Calculated properties

Calculations on the aqueous cleavage of the B-O bond of [B(OH)2F-OSiH3]⁻ (a cluster model of borosilicate glass) by OH⁻ (3 further explicit waters, etchant at 1 mol/L, dissociative path) with PBE0-D3(BJ)/SMD//B3LYP-D4 (remark: this method missed its lab check; continuum solvation is poor at so high a charge) yield an effective activation Gibbs energy at 25 °C (maximum rise above the lowest preceding minimum, reactants included) of 74.2 kJ mol⁻¹ and a log10 k (Eyring, per bond, k in s⁻¹, 25 °C, 1 M etchant) of -0.2.
With rev-vdW-DF2, we obtain for Ni(CH3N(CH3)CH2C(CH3)O)/NiAl(110) (Al/Ni termination) an intra-adsorbate Ni–N bond length of 1.99 angstrom and a r_max(C–N), adsorbate-internal bonds of 1.50 angstrom.
Calculations on the aqueous cleavage of the Si-N bond of Si(OH)3-NHSiF3 (a cluster model of silicon nitride) by H3PO4 (3 further explicit waters, etchant at 1 mol/L, associative path) with LC-ωPBE-D3(BJ)/SMD//B3LYP-D4 (remark: this method missed its lab check) yield a ΔG(separated reactants → adduct IM3) at 25 °C of 60.5 kJ mol⁻¹, a Gibbs energy of the fourth transition state relative to the separated reactants (Si-N breaks and 2 H transfers, 25 °C) of 62.7 kJ/mol and a G(product complex) − G(separated reactants) at 25 °C of -8.8 kJ mol⁻¹.
Calculations on Mg/O co-substituted zinc-blende Al0.75Sc0.25N with cation-site Mg and anion-site O fractions of 4.17% and 4.17% respectively (zero external stress, random alloy modelled by one Al34Sc12Mg2N46O2 SQS) with r²SCAN+rVV10 (remark: not checked against measurements) yield an energy relative to the wurtzite phase of 105.1 meV per formula unit.
With r²SCAN+rVV10, we obtain for interstitial F at the coincidence interface of C54 TiSi2(001) with two sheets of graphene (most stable site, one solute atom per 0.59 nm², matched at 1:4 surface cells, rotated by 0.1°, graphene strained by -2.8% and -3.4%, with a the shortest axis and c the longest) (remark: an idealized interface, with no sites tried inside the graphene) a nearest Si neighbour distance from the F solute of 1.69 angstrom, a nearest Ti neighbour distance from the F solute of 2.21 angstrom, a Bader charge of the F solute of -0.92 e and a V_Vor(F solute) of 15.8 Å³.
With PBE0-D3(BJ)//ωB97X-D3(BJ), we obtain for the gas-phase dissociative ionization e⁻ + Ta(NtBu)(NEtMe)3 → Ta(NtBu)(NEtMe)2 + NEtMe⁺ (rearranged) + 2 e⁻ (remark: not checked against measurements) a thermochemical threshold Eth(0 K) of 9.16 eV.
Calculations on the reaction Al(MeCp)(CH3)* → Al(MeCp)* + CH3* on Al/Sc-terminated Al3Sc(111) with harmonic transition-state theory on RPBE//rev-vdW-DF2 yield a log10 k_fwd (s⁻¹) at 200 °C of 6.9, a log10 k_fwd (s⁻¹) at 300 °C of 8.0, a log10 k_fwd (s⁻¹) at 400 °C of 8.7 and a log10 of the reverse reaction rate per site in s⁻¹ at unit coverages and 300 °C of 3.9.
With r²SCAN+rVV10, we obtain for layered hexagonal AlN (layers constrained to be planar) with 8.33% of the cations replaced by In atoms that fill adjacent basal planes one after another (no external stress, supercell composition Al44In4N48) an average Bader charge of Al of 2.52 e, an average Bader charge of In of 1.68 e and an average Bader charge of N of -2.45 e.